First-principles data

[r2SCAN] GaN (space group P63mc), Si on N's site at the I2 stacking fault on (0001), charge -1 (remark: not checked against measurements): dopant segregation energy at the site closest to the fault plane, taken from the side of the polar fault with the lower dopant energy, negative values meaning segregation is favored = -0.036 eV, minimum segregation energy over sites near the planar fault, for the side of the polar fault on which the defect has the lower energy, negative if bound to the fault = -0.063 eV
[r2SCAN] TiC (space group Fm-3m), Co on Ti's site, rich limits set by the pure elements or spontaneous vacancies, ignoring other compounds (remark: not checked against measurements): dissolution energy of Co from bulk Co (Ti-rich) = 3.24 eV, dissolution energy of Co from bulk Co (C-rich) = 2.44 eV
[r2SCAN ΔSCF] a-InGaZnO4 (low density, 4.75 g/cc), Ga atom (with a share of the trapped electrons; neighbours O at 1.82, 1.88 and 1.90 Å; nearest metal Zn at 2.59 Å; 1.62 Å from the defect) at an O vacancy (charge 0; the missing O was bonded to 2 Ga and 1 Zn; nearest metals Zn at 1.3 Å, Ga at 1.6 Å, Ga at 1.7 Å, Ga at 3.5 Å and In at 3.8 Å) (remark: not checked against measurements; a learned potential made the glass): Ga 2p chemical shift in binding energy, referenced to the average of all Ga sites in the defect-free film = -0.32 eV
[ωB97M-V//r2SCAN+rVV10] SiMe3(OMe) adsorbed on bare Si(100), with buckled dimers (p(2×2)), molecularly adsorbed at 0.85 per nm² (remark: the same calculation in r2SCAN+rVV10 missed its lab check; at best metastable, as a reacted form is lower in r2SCAN+rVV10): adsorption energy (negative if bound) = -1.58 eV
[HSE06 on r2SCAN geometries] amorphous In-Ga-Zn oxide (In:Ga:Zn = 3:1:2), Ga atom (bonded to 5 O; 3.32 Å from the defect) at interstitial H (charge -1; as H on metal; nearest metals Zn at 1.8 Å, In at 1.9 Å, Zn at 2.5 Å, In at 2.7 Å and Ga at 3.3 Å) (remark: such values missed their lab check; a learned potential made the glass; usually not the lowest form at this charge; includes a lasting rearrangement of the glass): ⁷¹Ga C_Q = -26.6 MHz
[ωB97X-D3(BJ)] gaseous Sb(SH)2, name: bis(sulfanyl)antimony: r(Sb-S) (center to ligand) = 2.391 Å, S-Sb-S bond angle = 91 degrees
[ωB97M-V/C-PCM//B3LYP-D4] the aqueous reaction Cl2 + Ga(OH)2(AsH2)(H2O) → AsH2Cl + GaCl(OH)2(H2O), undissociated molecules at 1 mol/L in pure water, no explicit solvent (remark: checked against only a few measurements): reaction Gibbs energy Δ_rG at 25 °C = -268.5 kJ mol⁻¹
[transition-state theory on HSE06-D3(BJ)//r2SCAN+rVV10] Cu2O(100) with 5.6 bridging OH per nm² (a model of copper's native oxide), reaction O-H* + Ru(PhEt)(Et-chd) → O-Ru(PhEt)(Et-chd·H)* (Ru(PhEt)(Et-chd) = (1-ethyl-1,4-cyclohexadiene)(ethylbenzene)ruthenium), 1.43 nm² cell, gas at 10 Pa (remark: r2SCAN+rVV10 missed its lab check on sticking probabilities; a lower path may exist): lg(k_rev/s⁻¹), T = 250 °C = 4.6
[rev-vdW-DF2] SiF* + H* → HF* + Si* on NbSi2 (10-12), Si-terminated surface (remark: this method missed its lab check): activation energy relative to the separately adsorbed reactants = 2.25 eV
[rev-vdW-DF2] bond-breaking step that turns adsorbed CH2CCHCCH2 into adsorbed CH2CCHCCH plus hydrogen adatom on Al/Ni-terminated NiAl(110) (remark: this method missed its lab check): activation energy from the adsorbed reactant = 1.06 eV
[ωB97M-V/SMD//B3LYP-D4] Si(GeH3)2(SiH3)-H + HF2⁻ (aqueous Si-H cleavage, SiGe cluster model), 1 M etchant, 3 more waters treated explicitly, associative channel (remark: this method missed its lab check; the change with temperature is unreliable): Gibbs free energy barrier at 80 °C (largest rise from the reactants or any preceding minimum) = 96.4 kJ mol⁻¹, base-10 logarithm of the per-bond Eyring rate in s⁻¹ at 80 °C and an etchant concentration of 1 mol L⁻¹ = -1.4
[HSE06-D3(BJ)//r2SCAN+rVV10] OH-terminated α-cristobalite SiO2(101), 4.9 single SiOH/nm², reaction O-H* + P(NMe2)3 → O-P(NMe2)2* + HNMe2 (first ligand exchange), surface cell area 1.63 nm² (remark: r2SCAN+rVV10 missed its lab check on barriers): surface reaction barrier from the adsorbed reactant, E_act = 1.23 eV, transition state energy with respect to the isolated reactants = 0.22 eV, reverse barrier relative to an intermediate state = 1.49 eV, overall activation energy, largest rise from any state to a later one, with desorption included = 1.23 eV
[HSE06] C on Se's site beside a vacancy of Se across the layer in free-standing monolayer 2H-WSe2 (remark: such sites, shapes and spins missed their lab check): total spin magnetization for charge state +1 = 1 μB, shortest C–W bond length, charge state +1 = 1.94 Å, Bader charge of C for the defect in charge state +1 = -1.40 e, total spin magnetization for charge state 0 = 0.0 μB, shortest C–W bond length, charge state 0 = 1.97 Å, Bader charge of C for the defect in charge state 0 = -1.37 e
[ωB97M-V/SMD//B3LYP-D4] third transition state in the aqueous cleavage of the Si-O bond of SiF3-OSi(OH)3 (a cluster model of SiO2) by water (helped by HF), 3 further explicit waters, etchant at 1 mol/L, associative path; at this point: H transfer: Si-O Wiberg bond order (bond to the leaving group) = 0.44, IAO partial charge of the central Si = 2.03 e, intrinsic atomic orbital (IAO) charge of the departing oxygen = -0.90 e
[LAK on r2SCAN geometries] As-doped Si (Fd-3m, 9.2×10²⁰ cm⁻³, 1.85 at.% substitutional As), without spin-orbit coupling, periodic arrangement of neutral dopant atoms, undoped bulk r2SCAN cell dimensions (remark: the same calculation in HSE06 missed its lab check): electron optical mass = 0.389 mₑ, unscreened plasma energy ħω_p = 1.80 eV
[r2SCAN-D4//ωB97X-D3(BJ)] reactant complex of the gas-phase abstraction Ir(acac)(cod) + OH → Ir(CH3C(O)CHC(CH2)O)(cod) + H2O, doublet; acac: acetylacetonate, cod: 1,5-cyclooctadiene (remark: not checked against measurements): enthalpy minus the summed enthalpies of the isolated reactants, all at 298 K = -169.3 kJ mol⁻¹
[r2SCAN-D4//ωB97X-D3(BJ)] gaseous B(SiH3)Cl2, name: dichloro(silyl)borane (remark: not checked against measurements): vertical ionization potential = 10.21 eV, adiabatic ionization potential = 9.45 eV, E(neutral) − E(anion) with both at the neutral equilibrium geometry = 0.57 eV, adiabatic electron affinity EA_ad = 0.98 eV, vertical detachment energy of the anion = 1.41 eV
[r2SCAN+rVV10] gaseous methoxo(methyl)bis(methylcyclopentadienyl)hafnium (Hf(MeCp)2Me(OMe)), C atom (bonded to 3 H and O), molecule in vacuo: bonded C–H distance = 1.10 Å, bonded C–O distance = 1.39 Å
[HSE06 + Boltzmann transport with a constant mean free path] RhGe4 (space group P3121), r2SCAN structure (remark: not checked against measurements): transverse orbital magnetoresistance ratio averaged over three axes for field times mean free path of 100 T nm = 2.2 %, transverse orbital magnetoresistance ratio averaged over three axes for field times mean free path of 1000 T nm = 83 %, longitudinal orbital magnetoresistance Δρ/ρ at Bℓ = 100 T nm, averaged over three axes = 1.4 %, longitudinal orbital magnetoresistance Δρ/ρ at Bℓ = 1000 T nm, averaged over three axes = 47 %
[ωB97M(2)//PBE0-D3(BJ)] gaseous [V(OH)4]2 (remark: a ground state's spin is unsure): energy of the broken-symmetry singlet relative to the triplet = 0.1 kJ mol⁻¹
[HSE06 ΔSCF on r2SCAN geometries] monoclinic zirconium oxide, S atom occupying an O lattice site, charge 0, on the O site with 3 Zr at 2.05 to 2.16 Å, atom: O with 3 Zr at 2.04 to 2.28 Å, 2.8 Å from the defect (remark: such values missed their lab check): O 1s core-level shift relative to the same site in the perfect crystal = -0.27 eV, O 1s core-level binding energy shift relative to the average over O sites in the perfect crystal = -0.52 eV
[HSE06] interstitial H near the interface of orthorhombic Hf0.5Zr0.5O2(100) on amorphous SiO2, 4.1 Å into the orthorhombic Hf0.5Zr0.5O2 from interface 2, bonded to 1 O at charge +1, bonded to 1 Hf + 2 Zr at charge -1 (remark: one site in one model; the H stays a proton, with its electrons on the stack's own atoms; this method missed its lab check): isotropic Zr-91 hyperfine coupling constant of the atom with the largest spin density, charge state 0 = 31.0 MHz
[unimolecular rate theory on ωB97M-V//PBE0-D3(BJ)] gaseous CF3CHO, 10 Pa in N2 diluent (100 Pa) (remark: this method missed its lab check on main-group rates; faster routes may be missing): log10 of the upper limit to the total single-step unimolecular decomposition rate in s⁻¹ at 100 °C = -30.2, log10 of the upper limit to the total single-step unimolecular decomposition rate in s⁻¹ at 200 °C = -20.2, log10 of the upper limit to the total single-step unimolecular decomposition rate in s⁻¹ at 300 °C = -13.9, log10 of the upper limit to the total single-step unimolecular decomposition rate in s⁻¹ at 400 °C = -9.6, lower-limit temperature for total one-step unimolecular decomposition at 0.01 s⁻¹ = 720 °C
[r2SCAN] Ge-doped tetragonal Hf0.5Zr0.5O2 (P42/nmc) with 6.25% of the cation sites substituted, polar-phase (001) in-plane lattice, ε_∥ = +1%, this phase in its lowest-energy epitaxial orientation, single quasirandom Hf15Zr15Ge2O64 supercell (remark: not checked against measurements; the tetragonal cell is distorted, and is tetragonal only on average): smallest of the three pseudocubic lattice parameters = 5.055 Å, intermediate pseudo-cubic cell parameter = 5.079 Å, longest pseudocubic lattice parameter = 5.355 Å
[HSE06] rhombohedral YOF (space group R-3m), interstitial Ti: d_min(Ti–O), q = +4 = 1.82 Å, d_min(Ti–O), q = +3 = 2.01 Å, d_min(Ti–O), q = +2 = 2.17 Å, d_min(Ti–O), q = +1 = 2.21 Å, d_min(Ti–O), q = 0 = 2.28 Å
[PBE0-D3(BJ)//ωB97X-D3(BJ)] gas-phase dissociative ionization e⁻ + Zn(iPr) → Zn⁺ + iPr + 2 e⁻ (remark: not checked against measurements): reaction threshold energy from thermochemistry at 0 K = 9.61 eV
[ωB97M-V//ωB97X-D3(BJ)] gas-phase ion-pair formation e⁻ + SiCl2(OMe2) → SiCl2⁻ + Me2O⁺ + e⁻ (remark: not checked against measurements): reaction threshold energy from thermochemistry at 0 K = 9.32 eV
[LAK] La3ZrSb5 (space group P63/mcm), r2SCAN structure (remark: without dispersion, so weakly bound layers or chains may lie too far apart): average carrier speed at the Fermi level = 6.78 ×10⁵ m/s
[binary-encounter-Bethe (BEB) theory on Hartree-Fock orbitals with an ωB97M-V threshold] gaseous Si(OMe)3(OPh), name: trimethoxy(phenoxy)silane (remark: not checked against measurements): total cross section for ionization by electron impact at 10 eV = 0.460 Å², total cross section for ionization by electron impact at 12 eV = 1.20 Å², total cross section for ionization by electron impact at 15 eV = 3.14 Å², total cross section for ionization by electron impact at 20 eV = 8.14 Å², total cross section for ionization by electron impact at 30 eV = 17.0 Å², total cross section for ionization by electron impact at 50 eV = 25.3 Å²
[ωB97X-D3(BJ)] gaseous Sn(OH)4⁺, doublet, cation of: tetrahydroxotin: net atomic charge of tin in the Hirshfeld scheme = 1.01 e, minimum Hirshfeld fragment charge q(OH) of one hydroxo ligand = -0.08 e, most positive Hirshfeld partial charge on a single hydroxide ligand = 0.08 e, Hirshfeld ρ_s(Sn) = 0.00, minimum Hirshfeld spin population on an OH ligand = 0.00, maximum Hirshfeld spin population on a single hydroxo ligand = 0.51
[RPBE//rev-vdW-DF2] Mo(s) formation from MoO2I2(g) and 3 CH3CH(CH3)OH(g) with 3 CH3C(CH3)O(g), 2 H2O(g) and 2 HI(g) as by-products (remark: this method missed its lab check, putting depositions too far uphill): ΔE_rxn (electronic) = 2.59 eV, ΔG_rxn (200 °C, each gas at 1 bar) = -0.07 eV, ΔG_rxn (300 °C, each gas at 1 bar) = -0.54 eV, ΔG_rxn (400 °C, each gas at 1 bar) = -1.01 eV
[LAK] oxygen vacancy in an O-rich W(110)/a-HfO2/W(110) stack (6.2 additional O per nm²), 3-fold Hf-coordinated site in a-HfO2, 7.9 Å from the electrode's outermost plane at interface 1, 8.8×10¹³ cm⁻² (remark: one site in one model; only metastable here; another charge is nearly as low): defect charge state q at the Fermi level of the electrode = 0.00 e, electrons donated by the defect to the electrode (Bader) = -0.02